Computed values

Task: estimate the r2SCAN result for an O atom (bonded to 2 Ga and 1 Zn; 3.41 Å from the defect) at an O vacancy holding one H (charge -1; as H on metal; the missing O was bonded to 2 In, 1 Ga and 1 Zn; nearest metals Zn at 1.8 Å, In at 1.8 Å, Ga at 1.9 Å, In at 2.7 Å and Ga at 3.3 Å) in amorphous InGaZnO4 generated with a cooling rate of 270 K/ps (remark: not checked against measurements; a learned potential made the glass; it may ionize in a larger cell; metals trap two of the electrons, and in HSE06 such forms are almost never as stable as charge +1; includes a lasting rearrangement of the glass; without the cell's charged background, about 0.2 eV higher per unit of positive charge; with the core hole its sign may differ).
Answer: O 1s BE shift (initial state only) vs. mean O BE of the defect-free film -0.01 eV and ΔEB(O 1s, initial state) with respect to the same site in the defect-free cell -0.15 eV

Task: estimate the r2SCAN result for an O atom (bonded to 1 In, 1 Ga and 2 Zn; 2.91 Å from the defect) at an O vacancy (charge 0; the missing O was bonded to 1 Ga and 2 Zn; nearest metals Ga at 1.5 Å, Zn at 1.6 Å, Zn at 2.0 Å, Zn at 3.5 Å and Zn at 3.6 Å) in amorphous indium gallium zinc oxide with an atomic ratio of In:Ga:Zn = 1:1:2 (remark: not checked against measurements; a learned potential made the glass; with the core hole its sign may differ).
Answer: O 1s BE shift (initial state only) vs. mean O BE of the defect-free film -0.49 eV and ΔEB(O 1s, initial state) with respect to the same site in the defect-free cell 0.02 eV

Q: What does r2SCAN give for an O atom (bonded to 2 Ga and 2 Zn; 3.13 Å from the defect) at interstitial H (charge -1; as H on metal; nearest metals Ga at 1.5 Å, Zn at 2.2 Å, Zn at 2.3 Å, Zn at 2.9 Å and Zn at 3.4 Å) in non-crystalline Ga-Zn oxide of metal composition Ga:Zn = 1:2 (remark: not checked against measurements; a learned potential made the glass; usually not the lowest form at this charge; without the cell's charged background, about 0.2 eV higher per unit of positive charge; with the core hole its sign may differ)?
A: The O 1s BE shift (initial state only) vs. mean O BE of the defect-free film is 0.76 eV and the ΔEB(O 1s, initial state) with respect to the same site in the defect-free cell is 0.12 eV.

Task: estimate the r2SCAN result for an O atom (neighbours Zn at 2.01 Å (which has 4 O), Zn at 2.04 Å (4 O), Zn at 2.06 Å (4 O), In at 2.08 Å (4 O); 2.42 Å from the defect) at an O vacancy holding one H (charge +1; as H on metal; the missing O was bonded to 2 In and 2 Zn; nearest metals Zn at 2.0 Å, In at 2.3 Å, Zn at 2.4 Å, In at 2.5 Å and Zn at 2.9 Å) in amorphous indium gallium zinc oxide with an atomic ratio of In:Ga:Zn = 5:1:6 (remark: not checked against measurements; a learned potential made the glass; without the cell's charged background, about 0.2 eV higher per unit of positive charge; with the core hole its sign may differ).
Answer: O 1s BE shift (initial state only) vs. mean O BE of the defect-free film 0.27 eV and ΔEB(O 1s, initial state) with respect to the same site in the defect-free cell 0.54 eV

Q: What does r2SCAN give for an O atom (bonded to 2 Ga and 1 Zn; 3.49 Å from the defect) at interstitial H (charge -1; as a hydroxyl; nearest metals Ga at 2.5 Å, Ga at 2.5 Å, Zn at 2.9 Å, Ga at 3.0 Å and Ga at 3.2 Å) in non-crystalline Ga-Zn oxide of metal composition Ga:Zn = 2:1 (remark: not checked against measurements; a learned potential made the glass; metals trap two of the electrons, and in HSE06 such forms are almost never as stable as charge +1; includes a lasting rearrangement of the glass; without the cell's charged background, about 0.2 eV higher per unit of positive charge; with the core hole its sign may differ)?
A: The O 1s BE shift (initial state only) vs. mean O BE of the defect-free film is -0.76 eV and the ΔEB(O 1s, initial state) with respect to the same site in the defect-free cell is 0.19 eV.

Task: estimate the r2SCAN result for an O atom (bonded to 2 Ga and 1 Zn; 2.67 Å from the defect) at interstitial H (charge -1; as H on metal; nearest metals Zn at 1.7 Å, Zn at 1.7 Å, Ga at 2.8 Å, Ga at 3.0 Å and Ga at 3.4 Å) in amorphous indium gallium zinc oxide with an atomic ratio of In:Ga:Zn = 1:3:2 (remark: not checked against measurements; a learned potential made the glass; usually not the lowest form at this charge; without the cell's charged background, about 0.2 eV higher per unit of positive charge; with the core hole its sign may differ).
Answer: O 1s BE shift (initial state only) vs. mean O BE of the defect-free film 0.22 eV and ΔEB(O 1s, initial state) with respect to the same site in the defect-free cell -0.06 eV

Q: What does r2SCAN give for an O atom (bonded to 4 In; 3.23 Å from the defect) at interstitial H (charge +1; as a hydroxyl; nearest metals Ga at 2.4 Å, In at 2.5 Å, Ga at 2.5 Å, In at 2.6 Å and In at 3.3 Å) in non-crystalline In-Ga oxide of metal composition In:Ga = 3:1 (remark: not checked against measurements; a learned potential made the glass; without the cell's charged background, about 0.2 eV higher per unit of positive charge; with the core hole its sign may differ)?
A: The O 1s BE shift (initial state only) vs. mean O BE of the defect-free film is -0.09 eV and the ΔEB(O 1s, initial state) with respect to the same site in the defect-free cell is 0.00 eV.

Q: What does r2SCAN give for an O atom (bonded to 1 In, 1 Ga and 1 Zn; 2.25 Å from the defect) at interstitial H (charge -1; as a hydroxyl; nearest metals Ga at 2.4 Å, In at 2.5 Å, In at 2.6 Å, Zn at 2.7 Å and In at 3.0 Å) in amorphous In-Ga-Zn oxide (In:Ga:Zn = 2:1:1) (remark: not checked against measurements; a learned potential made the glass; it may ionize in a larger cell; metals trap two of the electrons, and in HSE06 such forms are almost never as stable as charge +1; without the cell's charged background, about 0.2 eV higher per unit of positive charge; with the core hole its sign may differ)?
A: The O 1s BE shift (initial state only) vs. mean O BE of the defect-free film is -0.16 eV and the ΔEB(O 1s, initial state) with respect to the same site in the defect-free cell is -0.05 eV.

Task: estimate the r2SCAN result for an O atom (bonded to 2 In and 2 Ga; 3.71 Å from the defect) at an O vacancy (charge 0; the missing O was bonded to 3 In and 1 Zn; nearest metals In at 1.9 Å, In at 2.2 Å, Zn at 2.3 Å, In at 2.3 Å and Zn at 3.2 Å) in amorphous indium gallium zinc oxide with an atomic ratio of In:Ga:Zn = 4:2:3 (remark: not checked against measurements; a learned potential made the glass; it may ionize in a larger cell; with the core hole its sign may differ).
Answer: O 1s BE shift (initial state only) vs. mean O BE of the defect-free film 0.81 eV and ΔEB(O 1s, initial state) with respect to the same site in the defect-free cell -0.01 eV

Q: What does r2SCAN give for an O atom (bonded to 1 In and 3 Zn; 3.80 Å from the defect) at interstitial H (charge -1; as H on metal; nearest metals Zn at 1.6 Å, Zn at 1.8 Å, In at 2.2 Å, Zn at 2.6 Å and Zn at 3.4 Å) in non-crystalline In-Zn oxide of metal composition In:Zn = 1:3 (remark: not checked against measurements; a learned potential made the glass; usually not the lowest form at this charge; includes a lasting rearrangement of the glass; without the cell's charged background, about 0.2 eV higher per unit of positive charge; with the core hole its sign may differ)?
A: The O 1s BE shift (initial state only) vs. mean O BE of the defect-free film is -0.39 eV and the ΔEB(O 1s, initial state) with respect to the same site in the defect-free cell is -0.18 eV.

Q: What does r2SCAN give for an O atom (bonded to 2 In and 2 Zn; 2.99 Å from the defect) at interstitial H (charge -1; as H on metal; nearest metals In at 1.8 Å, In at 2.1 Å, Zn at 2.2 Å, Zn at 2.8 Å and Ga at 3.0 Å) in amorphous In-Ga-Zn oxide (In:Ga:Zn = 4:1:1) (remark: not checked against measurements; a learned potential made the glass; the structure isn't a minimum in HSE06; usually not the lowest form at this charge; without the cell's charged background, about 0.2 eV higher per unit of positive charge; with the core hole its sign may differ)?
A: The O 1s BE shift (initial state only) vs. mean O BE of the defect-free film is -0.01 eV and the ΔEB(O 1s, initial state) with respect to the same site in the defect-free cell is -0.13 eV.

Task: estimate the r2SCAN result for an O atom (bonded to 1 In, 1 Ga and 2 Zn; 3.05 Å from the defect) at an O vacancy (charge 0; the missing O was bonded to 1 In, 1 Ga and 1 Zn; nearest metals Ga at 1.6 Å, Zn at 1.6 Å, In at 2.0 Å, In at 3.5 Å and Ga at 3.6 Å) in amorphous In-Ga-Zn oxide (In:Ga:Zn = 2:1:2) (remark: not checked against measurements; a learned potential made the glass; with the core hole its sign may differ).
Answer: O 1s BE shift (initial state only) vs. mean O BE of the defect-free film 0.10 eV and ΔEB(O 1s, initial state) with respect to the same site in the defect-free cell 0.04 eV